First-principles data

## β-ZrF4(100) slab with one ZrF4 unit added, ligand transfer F* + TiCl4 → Cl* + TiFCl3, which hands Cl to the added Zr atom (originally bonded to 6 F; already with 2 Cl in place of as many F), A = 1.54 nm² per surface cell
ωB97M-V//r²SCAN+rVV10 results
remark: not checked against measurements
initial-state adsorption energy E_ads (negative values indicate binding): -0.96 eV
reaction energy with products still adsorbed, relative to the separated reactants: -0.31 eV

## dicobalt hexacarbonyl tert-butylacetylene adsorbed on hydroxylated hexagonal La2O3(0001), with 10.0 OH per nm², coverage 0.83 per nm², intact
RPBE-D3//r²SCAN+rVV10 results
remark: not checked against measurements; one of several forms of this termination; the surface is metastable, as it has a lower form; a bond of the surface opens
binding energy to the surface (negative if bound): -1.23 eV

## gaseous SnEt2, name: diethyltin
G0W0@ωB97X-D3(BJ)//ωB97X-D3(BJ) results
electron binding energy of occupied level 1, numbered downward from the highest with degenerate levels taken together: 7.9 eV

## aqueous-phase scission of the zirconium–oxygen bond in Zr(OH)3-OZr(OH)3 (a molecular model for ZrO2) by the H2PO4⁻ ion, 3 additional explicit water molecules, 1 M etchant, alternative to the lowest pathway found, incoming group binds to the metal first
ωB97M-V/C-PCM//B3LYP-D4 results
remark: this method missed its lab check; the metal has fewer neighbors than in many solids, so may react far more easily than its film; the metal may hold too few waters; ωB97M-V's barriers on metals are below measured ones; forms with a further bridge, which can be much lower, were left out
activation free energy at 25 °C (largest rise from the reactants or any earlier minimum): 57.3 kJ/mol

## hydroxylated α-cristobalite SiO2(101) (single silanols, 4.9 OH/nm²), band of the bend of OH bonded to Si (mixed with the Si-O stretch of OH bonded to Si; motion of the slab's own bonds; 3 modes per cell) at the reacting site after the step O-SiMe3* + HfCl4 → O-HfCl3* + SiMe3Cl (earlier: SiMe3(NMe2) binds at O-H and loses NMe2 as HNMe2), A_cell = 1.6 nm²
GGA-PBEsol results
remark: not checked against measurements; the product may have lower forms; less sure, as it couples to atoms that were held; rough, from few k-points
absolute IR intensity A per cell (E ∥ surface, both directions summed): 490 km/mol

## Si0.5Ge0.5(100)-(2×1), with one Cl on each dimer atom, one impact of a neutral 35 eV Ar atom, incident along the normal, aimed at a point 0.1 Å from the highest Si atom, on a line that passes 0.64 Å from Cl 1.9 Å above the top and 0.10 Å from Si at the top, slab at 0 K, depths below the host's highest atom, negative above it
r²SCAN molecular dynamics results
remark: one trajectory, not a mean
kinetic energy (KE) of the bombarding particle after 35 fs: 7.73 eV
kinetic energy (KE) of the bombarding particle after 45.8 fs: 4.90 eV
kinetic energy (KE) of the bombarding particle after 113.7 fs: 1.05 eV
kinetic energy (KE) of the bombarding particle after 233.3 fs: 0.72 eV
kinetic energy (KE) of the bombarding particle after 329.3 fs: 1.19 eV
kinetic energy (KE) of the bombarding particle after 395.3 fs: 1.76 eV

## heavily phosphorus-doped GaN (P63mc, 2.78% of the nitrogen replaced, 1.2×10²¹ dopant atoms/cm³), periodic dopants in charge state q = 0, undoped lattice parameters from r2SCAN, w/o SOC
TASK on r²SCAN geometries results
remark: not checked against measurements
ΔE_VBM (doped minus undoped, host cores aligned): 0.332 eV
VBM spectral weight: 53 %
proportion of the VBM wavefunction residing on P: 18 %
CBM shift upon doping, with host-core alignment: 0.076 eV
remaining spectral weight at the bottom of the conduction band: 96 %
fraction of the conduction band edge state on phosphorus: 0.9 %

## Mo3Si (Pm-3n), Li on Si's site
r²SCAN results
remark: not checked against measurements
solution energy of Li relative to bulk Li and bulk Si: 2.11 eV